Simulation summary

Compound, Symmetry, Method, Remark, "σ/τ (undoped, 300 K) [×10¹⁸ per Ω m s]", "σ/τ (undoped, 600 K) [×10¹⁸ per Ω m s]", "σ/τ (undoped, 900 K) [×10¹⁸ per Ω m s]"
monoclinic AsTeSe3, No. 11, r2SCAN + spin-orbit coupling, "The undoped crystal's own electrons and holes change the coefficient by 10 μV/K or more up to 10²¹ per cm³ at 300 K, up to 10²¹ at 600 K and up to 10²¹ at 900 K, and the second set's often at heavier doping and lower temperature too. Those values, of which some even have their sign reversed, hang on the overlap, and on giving electrons and holes the same relaxation time. r2SCAN can close a real gap. HSE06 gives these bands no gap", 87, 87, 87